Computed values

[GFN1-xTB (tight binding)] ordered Ge₀.₂₅Si₀.₇₅ [P4̄m2], under biaxial strain of -1% in the (100) plane (remark: doubtful: the gap is so narrow that the bands may be crossed or inverted): calculated direct band gap = 0.275 eV
[PET-OMat-S (machine-learned potential)] MnCoPt₂ [Pmmm], under uniaxial strain of -1.2% in the [100] direction: cell volume per atom = 13 Å^3/atom
[DFT (LDA)] Na₂Mn₂AsSb [P4mm], under biaxial strain of -2.25% in the (001) plane: magnetic moment = 0.0 μB per atom
[DFT-PBEsol] Bi₂Se₃, atomically thin sheet: E_vac − E_VBM = 6.0 eV